First-principles data

the reaction TaBr2* → TaBr* + Br* on Al-terminated Al3Ta(110) by rev-vdW-DF2 (remark: this method puts whole depositions too far uphill) => ΔEr (each adsorbed species calculated separately) 0.44 eV
OCHC(O)O(a) → CHC(O)O(a) + O(a) on the Cu(111) facet by optB88-vdW//rev-vdW-DF2 (remark: not checked against measurements) => ΔEr (each adsorbed species calculated separately) 1.04 eV
transfer of CH3CH(CH3)O from adsorbed Al(CH3CH(CH3)O)I to the Al-terminated Al3Ti(110) surface leaving adsorbed AlI by RPBE//rev-vdW-DF2 (remark: this method puts whole depositions too far uphill) => ΔEr (each adsorbed species calculated separately) 0.42 eV
dissociation of H from adsorbed BH2OC(CH3)(CHC(CH3)(O)), leaving BHOC(CH3)(CHC(CH3)(O))* with H* also adsorbed, at Mo(110) by rev-vdW-DF2 (remark: not checked against measurements) => ΔEr (each adsorbed species calculated separately) -0.10 eV
amorphous MoO3 with 4.1 × 10¹⁴ OH/cm² (model of Mo native oxide), reaction [C2H3O2]* + Hf(NMe2)4 → NMe2* + [C2H3O2]Hf(NMe2)3* (Hf(NMe2)4 = tetrakis(dimethylamido)hafnium) at a full inhibitor layer of acetic acid (bound by AcOH + OH* → C2H3O2* + H2O; 4.1 per nm²), 1.46 nm² cell by rev-vdW-DF2//r²SCAN+rVV10 (remark: not checked against measurements; a structure isn't fully relaxed; one patch of a glass that a learned potential made; the reference layer relaxed to a lower form) => E(adsorbed products) − E(separated reactants) -0.88 eV
reaction Mo((CH3)3CN)2(CH3NCH2)(N(CH3)2)* → Mo((CH3)3CN)2(N(CH3)2)* + CH3NCH2* on Mo/N-terminated β-Mo2N(001) by RPBE//rev-vdW-DF2 (remark: this method puts whole depositions too far uphill; the program warned about an electronic state) => ΔEr (each adsorbed species calculated separately) -1.11 eV
reaction RuH(PF3)4* → Ru(PF3)4* + H* on Ru/Si-terminated CsCl-type RuSi(110) by optB88-vdW//rev-vdW-DF2 (remark: this method puts whole depositions too far uphill) => ΔEr (each adsorbed species calculated separately) -0.54 eV
uncovered Ru(0001) surface, reaction MoO2Cl2 → MoOCl2* + O* (dissociative adsorption), 1.01 nm² cell by RPBE//r²SCAN+rVV10 (remark: not checked against measurements; other bonds change too) => overall reaction energy, from the separated reactants to the product -1.29 eV
the reaction MoH2(Cp)* → MoH2* + (Cp)* on Si-terminated Mo3Si(110) by RPBE//rev-vdW-DF2 (remark: this method puts whole depositions too far uphill) => ΔEr (each adsorbed species calculated separately) 1.75 eV
reaction AlH2(iPr-amd)* → AlH(iPr-amd)* + H* on Co(0001), iPr-amd: N,N'-diisopropylacetamidinate by rev-vdW-DF2 (remark: this method puts whole depositions too far uphill) => ΔEr (each adsorbed species calculated separately) 0.07 eV
ring C–H scission of adsorbed ethylcyclopentadiene to adsorbed EtCp and H on the (211) face of Rh, EtCpH: 1-ethylcyclopentadiene by r²SCAN+rVV10//rev-vdW-DF2 (remark: not checked against measurements; the slab's lower magnetic state isn't used) => ΔEr (each adsorbed species calculated separately) -0.38 eV
the reaction CO* → C* + O* on Al/Ir-terminated IrAl(110) by RPBE//rev-vdW-DF2 (remark: not checked against measurements) => ΔEr (each adsorbed species calculated separately) 2.09 eV
amorphous HfO2 surface bearing 6.7 OH groups per nm², reaction O-H* + HfCl4 → O-HfCl3* + HCl at a full inhibitor layer of pyrrole (bound by pyrrole + OH* → C4H4N* + H2O; 3.3 per nm²), 1.19 nm² cell by rev-vdW-DF2//r²SCAN+rVV10 (remark: not checked against measurements; one patch of a glass that a learned potential made) => ΔE, separated reactants → separated products -0.05 eV
amorphous SiO2 with 4.1 OH per nm², reaction Ru(PhEt)(Et-chd) → Ru(PhEt)* + Et-chd (Ru(PhEt)(Et-chd) = (1-ethyl-1,4-cyclohexadiene)(ethylbenzene)ruthenium) at a full inhibitor layer of trimethoxy(propyl)silane (bound by Si(nPr)(OMe)3 + H* → SiC5H13O2* + CH4O; 2.8 per nm²), less one molecule per cell,, 1.45 nm² cell by HSE06-D3(BJ)//r²SCAN+rVV10 (remark: not checked against measurements; one patch of a glass that a learned potential made; the slab has a lower form) => ΔE, separated reactants → separated products 2.51 eV
reaction Ti(C2H5)CpCl2* → TiCpCl2* + C2H5* on Al-terminated γ-TiAl(110) by r²SCAN+rVV10//rev-vdW-DF2 (remark: this method puts whole depositions too far uphill; the energy of spin polarization is rev-vdW-DF2's; the slab's lower magnetic state isn't used) => ΔEr (each adsorbed species calculated separately) -0.57 eV
Al(CH2CHCH2)(N(CH3)2)* → Al(CH2CHCH2)* + N(CH3)2* on Al/Ni-terminated NiAl(110) by r²SCAN+rVV10//rev-vdW-DF2 (remark: this method puts whole depositions too far uphill) => ΔEr (each adsorbed species calculated separately) 0.84 eV
CH3CNHCH3(ads) → CH3CNHCH2(ads) + H(ads) on Ni-terminated δ-Ni2Si(100) (axes b < a < c) by optB88-vdW//rev-vdW-DF2 (remark: not checked against measurements) => ΔEr (each adsorbed species calculated separately) 0.26 eV
COH(a) → CO(a) + H(a) on the Si-terminated (111) face of CoSi2 by optB88-vdW//rev-vdW-DF2 (remark: not checked against measurements) => ΔEr (each adsorbed species calculated separately) -1.37 eV
bare W(110) slab, reaction [CH2O]* + HfI4 → I* + [CH2O]HfI3* at a full inhibitor layer of trimethoxy(propyl)silane (bound by Si(nPr)(OMe)3 → SiC5H13O2* + CH2O* + ½ H2; 2.0 per nm²), 1.48 nm² cell by r²SCAN+rVV10 (remark: not checked against measurements) => E(adsorbed products) − E(separated reactants) -1.20 eV
dissociation of adsorbed Ru(PF3)2 into adsorbed Ru(PF3) and PF3 on the Al-terminated RuAl(100) surface by RPBE//rev-vdW-DF2 (remark: this method puts whole depositions too far uphill; an adsorbate has partly split) => ΔEr (each adsorbed species calculated separately) 0.36 eV
reaction Rh(acac)* → Rh(CH3C(O)CHC(CH2)O)* + H* on Si-terminated MnP-type RhSi(011) (axes b < a < c), acac: acetylacetonate by r²SCAN+rVV10//rev-vdW-DF2 (remark: this method puts whole depositions too far uphill) => ΔEr (each adsorbed species calculated separately) 0.53 eV
the reaction NbCl3* → NbCl2* + Cl* on Si-terminated NbSi2(10-12) by optB88-vdW//rev-vdW-DF2 (remark: this method puts whole depositions too far uphill; the surface itself rearranges) => ΔEr (each adsorbed species calculated separately) -0.05 eV
CH3O(a) → HCHO(a) + H(a) on the Ir(111) facet by r²SCAN+rVV10//rev-vdW-DF2 (remark: not checked against measurements) => ΔEr (each adsorbed species calculated separately) -0.44 eV
elementary step N(CH3)2* → CH3NCH2* + H* at the N/Ti-terminated (100) surface of TiN by rev-vdW-DF2 (remark: not checked against measurements) => ΔEr (each adsorbed species calculated separately) 1.05 eV